{"compound": "anatase TiO2(101) without adsorbates", "system": "ligand transfer O* + NbF5 → O-NbF4* + F*, which hands F to a top Ti atom (originally bonded to 5 O), 1.55 nm² surface cell", "method": "ωB97M-V//r2SCAN+rVV10", "remark": "not checked against measurements; a higher saddle may lie on the way", "forward activation barrier starting from the adsorbed reactant [eV]": 0.47, "apparent activation barrier relative to the separated reactants [eV]": -1.65, "activation energy of the reverse reaction [eV]": 0.24}